Computed values

r2SCAN+rVV10 shifted to the HSE06 gap predicts that PaOSeI (R3m) has a refractive index n (λ → ∞) of 2.94, a high-frequency dielectric constant ε∞ of 8.63, a RI at 589 nm of 3.68, a double refraction at long wavelengths of 0.159, a double refraction for 589 nm light of 0.089 and an energy at which direct absorption first reaches 1 per micrometre of 1.75 eV.
r2SCAN+rVV10 shifted to the HSE06 gap predicts that K3BiPu2Te6 (C2/m) has a refractive index n (λ → ∞) of 2.53, a high-frequency dielectric constant ε∞ of 6.38, a RI at 589 nm of 2.79, a double refraction at long wavelengths of 0.238, a double refraction for 589 nm light of 0.441 and an energy at which direct absorption first reaches 1 per micrometre of 2.15 eV.
r2SCAN+U+rVV10 shifted to the HSE06 gap predicts that PbFe2Cl8 (C2/m) has a refractive index n (λ → ∞) of 1.93, a high-frequency dielectric constant ε∞ of 3.71, a RI at 589 nm of 2.02, a double refraction at long wavelengths of 0.164, a double refraction for 589 nm light of 0.213 and a constringence of 12.
r2SCAN+U+rVV10 shifted to the HSE06 gap predicts that Rb2AgVBr6 (C2/m) has a refractive index n (λ → ∞) of 1.91, a high-frequency dielectric constant ε∞ of 3.64, a RI at 589 nm of 2.13, a double refraction at long wavelengths of 0.095, a double refraction for 589 nm light of 0.368 and an energy at which direct absorption first reaches 1 per micrometre of 2.10 eV.
r2SCAN shifted to the HSE06 gap predicts that Na2CaThF8 (I-4m2) has a refractive index n (λ → ∞) of 1.47, a high-frequency dielectric constant ε∞ of 2.15, a RI at 589 nm of 1.47, a double refraction at long wavelengths of 0.005, a double refraction for 589 nm light of 0.005 and a constringence of 93.
r2SCAN+rVV10 shifted to the HSE06 gap gives C6H6S6 (P21/c) a refractive index n (λ → ∞) of 2.06, a high-frequency dielectric constant ε∞ of 4.22, a RI at 589 nm of 2.13, a double refraction at long wavelengths of 0.325, a double refraction for 589 nm light of 0.389 and a constringence of 18.
r2SCAN shifted to the HSE06 gap gives Zn2Ti2SnO7 (Cmcm) a refractive index n (λ → ∞) of 2.10, a high-frequency dielectric constant ε∞ of 4.41, a RI at 589 nm of 2.18, a double refraction at long wavelengths of 0.146, a double refraction for 589 nm light of 0.164 and a constringence of 19.
r2SCAN+rVV10 shifted to the HSE06 gap gives Rb2AgAsCl6 (Fm-3m) a refractive index n (λ → ∞) of 2.15, a high-frequency dielectric constant ε∞ of 4.61, a RI at 589 nm of 2.33, an energy at which direct absorption first reaches 1 per micrometre of 3.22 eV, a calculated E_onset − Eg of 1.24 eV and an energy at which direct absorption first reaches 10 per micrometre of 3.22 eV.